Simulation summary

Calculations on anti-aligned bilayer PtS$_2$ under interlayer sliding (initial stacking AbC AcB, final stacking AbC BaC) (4 GPa out-of-plane compression, bottom-to-top site notation, anions capitalized) with optB86b-vdW (remark: not checked against measurements) yield a peak shear stress between the layers of 1275 MPa.